{"formula": "MgZnW2O8 (magnesium zinc tungsten oxide)", "sg": "P2", "xc": "GGA-PBEsol", "minimum first-shell distance around Mg [Å]": 2.064, "longest Mg–X distance (X = first-shell neighbor) [Å]": 2.139}
{"formula": "Mg6O5S", "sg": "P2/m", "xc": "GGA-PBEsol", "minimum first-shell distance around Mg [Å]": 2.079, "longest Mg–X distance (X = first-shell neighbor) [Å]": 2.362}
{"formula": "Mg2GeSiN4", "sg": "Pc", "xc": "GGA-PBEsol", "minimum first-shell distance around Mg [Å]": 2.060, "longest Mg–X distance (X = first-shell neighbor) [Å]": 2.114}
{"formula": "MgCd2ZnO4 (magnesium cadmium zinc oxide)", "sg": "Cm", "xc": "GGA-PBEsol", "minimum first-shell distance around Mg [Å]": 1.948, "longest Mg–X distance (X = first-shell neighbor) [Å]": 2.042}
{"formula": "Mg3ZnO4", "sg": "C2/m", "xc": "GGA-PBE", "minimum first-shell distance around Mg [Å]": 2.117, "longest Mg–X distance (X = first-shell neighbor) [Å]": 2.134}
{"formula": "Mg4ZrSnO8 (magnesium zirconium tin oxide)", "sg": "P2/m", "xc": "r²SCAN", "minimum first-shell distance around Mg [Å]": 1.996, "longest Mg–X distance (X = first-shell neighbor) [Å]": 2.272}
{"formula": "MgGeO3", "sg": "C2/m", "xc": "GGA-PBEsol", "minimum first-shell distance around Mg [Å]": 2.012, "longest Mg–X distance (X = first-shell neighbor) [Å]": 2.140}
{"formula": "Mg3MnO4 (magnesium manganese oxide)", "sg": "C2/m", "xc": "GGA-PBEsol", "minimum first-shell distance around Mg [Å]": 2.091, "longest Mg–X distance (X = first-shell neighbor) [Å]": 2.134}
{"formula": "Mg2Zn2STe3", "sg": "Pm", "xc": "GGA-PBEsol", "minimum first-shell distance around Mg [Å]": 2.492, "longest Mg–X distance (X = first-shell neighbor) [Å]": 2.753}
{"formula": "ordered Mg0.2Zn0.8O", "sg": "Cm", "xc": "r²SCAN", "minimum first-shell distance around Mg [Å]": 1.958, "longest Mg–X distance (X = first-shell neighbor) [Å]": 1.964}
{"formula": "Mg5ZnO6 (magnesium zinc oxide)", "sg": "C2/m", "xc": "GGA-PBE", "minimum first-shell distance around Mg [Å]": 2.105, "longest Mg–X distance (X = first-shell neighbor) [Å]": 2.134}
{"formula": "LiMg2Sn", "sg": "Cm", "xc": "LDA", "minimum first-shell distance around Mg [Å]": 3.016, "longest Mg–X distance (X = first-shell neighbor) [Å]": 3.328}
{"formula": "Mg3Zn5O8", "sg": "Pm", "xc": "GGA-PBE", "minimum first-shell distance around Mg [Å]": 1.963, "longest Mg–X distance (X = first-shell neighbor) [Å]": 2.011}